When Mo at the B position in cubic boron arsenide (zero net charge, N↑ − N↓ = 1) is calculated with HSE06 (remark: rough, as its electronic state depends on the k-points), the shortest Mo–As distance around Mo (×4) is 2.33 Å and the Mo–As stretching force constant for the 4 nearest As neighbors is 16.9 eV/Å².